Simulation summary

Calculations on a Si atom (in Cl3Si; bonded to 3 Cl, and to O of the surface) of the adsorbed product of the step O-H* + Si(nPr)Cl3 → O-SiCl3* + C3H8 on SiO₂ (amorphous, 4.1 surface OH per nm²) (coverage 0.69 × 10¹⁴ cm⁻²) with r²SCAN+rVV10 (remark: one small patch, and a learned potential made the glass; the surface is metastable, as it has a lower form; the product may have lower forms) yield a shortest bond length Si-Cl of 2.01 Å, a longest bond length Si-Cl of 2.05 Å, a bond length Si-O (to the surface) of 1.60 Å and a height above the adsorbate-free surface's top heavy atom of 0.4 Å. With r²SCAN+rVV10, we obtain for a Si atom (in Cl2Si; bonded to 2 Cl, and to O and Al of the surface) of reacted SiCl2 (turned into Cl2HOSi (with OH from the slab, on Al)) on amorphous Al2O3 with 7.2 OH per nm² (coverage 0.90 per nm²) (remark: one small patch, and a learned potential made the glass; the surface is metastable, as it has a lower form; other products may be lower) a shortest bond length Si-Cl of 2.09 Å, a longest bond length Si-Cl of 2.12 Å, a bond length Si-O (to the surface) of 1.66 Å, a bond length Si-Al (to the surface) of 2.48 Å and a height above the adsorbate-free surface's top heavy atom of 0.1 Å. With r²SCAN+rVV10, we obtain for a Si atom (in Cl2Si; bonded to 2 Cl, and to 3 Ru of the surface) of reacted SiH2Cl2 (split into Cl2Si (on Ru) and 2 × H (on Ru)) on adsorbate-free Ru (0001) facet (coverage 0.99 × 10¹⁴ cm⁻²) (remark: other products may be lower) a shortest bond length Si-Cl of 2.05 Å, a longest bond length Si-Cl of 2.20 Å, a shortest bond length Si-Ru (to the surface) of 2.32 Å, a longest bond length Si-Ru (to the surface) of 2.76 Å and a height above the adsorbate-free surface's top heavy atom of 1.9 Å. Calculations on a Si atom (in Cl2Si; bonded to 2 Cl, and to O and Ir of the surface) of reacted SiHCl3 (split into Cl2Si (on Ir and O), H (on O) and Cl (on Ir)) on Ir(111), with a quarter layer of O in fcc hollows (2×2) (coverage 0.98 per nm²) with r²SCAN+rVV10 (remark: other products may be lower) yield a shortest bond length Si-Cl of 2.04 Å, a longest bond length Si-Cl of 2.15 Å, a bond length Si-O (to the surface) of 1.70 Å, a bond length Si-Ir (to the surface) of 2.29 Å and a height above the adsorbate-free surface's top heavy atom of 0.9 Å. Calculations on a Si atom (in Cl3Si; bonded to 3 Cl, and to F of the surface) of reacted SiCl4 (split into Cl3Si (on F) and Cl (on Al)) on AlN(0001) with 75% F coverage relative to the top-layer Al sites (coverage 1.00 × 10¹⁴ cm⁻²) with r²SCAN+rVV10 (remark: the slab has an unscreened polarization field; other products may be lower) yield a shortest bond length Si-Cl of 1.98 Å, a longest bond length Si-Cl of 2.04 Å, a bond length Si-F (to the surface) of 1.66 Å and a height above the adsorbate-free surface's top heavy atom of 1.5 Å. Calculations on a Si atom (in Cl5Si2; bonded to 2 Cl and Si, and to Ni of the surface) of reacted Si2Cl6 (split into Cl5Si2 (on Ni) and Cl (on Al and Ni)) on pristine NiAl (110) facet (coverage 1.08 × 10¹⁴ cm⁻²) with r²SCAN+rVV10 (remark: other products may be lower) yield a shortest bond length Si-Cl of 2.11 Å, a longest bond length Si-Cl of 2.18 Å, a bond length Si-Si of 2.36 Å, a bond length Si-Ni (to the surface) of 2.18 Å and a height above the adsorbate-free surface's top heavy atom of 2.1 Å. Calculations on a Si atom (bonded to 3 Cl, and to N of the surface) of intact adsorbed Si2Cl6 on pristine TiN (100) facet (coverage 0.86 × 10¹⁴ cm⁻²) with r²SCAN+rVV10 (remark: partly dissociated, with a bond stretched by over 18%) yield a shortest bond length Si-Cl of 2.36 Å, a longest bond length Si-Cl of 2.47 Å, a bond length Si-N (to the surface) of 1.84 Å and a height above the adsorbate-free surface's top heavy atom of 2.1 Å. With r²SCAN+rVV10, we obtain for a Si atom (in Cl3Si; bonded to 3 Cl, and to O of the surface) of reacted SiCl4 (split into Cl3Si (on O) and Cl (on Hf)) on amorphous HfO2 with 6.7 OH per nm² (coverage 0.84 per nm²) (remark: one small patch, and a learned potential made the glass; other products may be lower) a shortest bond length Si-Cl of 2.04 Å, a longest bond length Si-Cl of 2.05 Å, a bond length Si-O (to the surface) of 1.59 Å and a height above the adsorbate-free surface's top heavy atom of 0.1 Å. With r²SCAN+rVV10, we obtain for a Si atom (bonded to 3 Cl and Si, and to N of the surface) of intact adsorbed Si2Cl6 on β-Si₃N₄ (0001) with surface densities of 6.0 nm⁻² for NH₂ and 6.0 nm⁻² for NH (coverage 0.67 × 10¹⁴ cm⁻²) a shortest bond length Si-Cl of 2.08 Å, a longest bond length Si-Cl of 2.28 Å, a bond length Si-Si of 2.37 Å, a bond length Si-N (to the surface) of 1.83 Å and a height above the adsorbate-free surface's top heavy atom of 1.7 Å. Calculations on a Si atom (in Cl5Si2; bonded to 2 Cl and Si, and to O of the surface) of reacted Si2Cl6 (split into Cl5Si2 (on O) and Cl (on Ga)) on InGaZnO₄ (amorphous, 6.9 surface OH per nm²) (coverage 0.86 × 10¹⁴ cm⁻²) with r²SCAN+rVV10 (remark: one small patch, and a learned potential made the glass; the surface is metastable, as it has a lower form; other products may be lower) yield a shortest bond length Si-Cl of 2.05 Å, a longest bond length Si-Cl of 2.08 Å, a bond length Si-Si of 2.36 Å, a bond length Si-O (to the surface) of 1.61 Å and a height above the adsorbate-free surface's top heavy atom of 0.8 Å. With r²SCAN+rVV10, we obtain for a Si atom (in Cl2Si; bonded to 2 Cl, and to Ru of the surface) of reacted SiCl4 (split into Cl2Si (on Ru) and 2 × Cl (on Al and Ru)) on pristine RuAl (110) facet (coverage 1.00 × 10¹⁴ cm⁻²) (remark: other products may be lower) a shortest bond length Si-Cl of 2.05 Å, a longest bond length Si-Cl of 2.15 Å, a bond length Si-Ru (to the surface) of 2.18 Å and a height above the adsorbate-free surface's top heavy atom of 2.1 Å.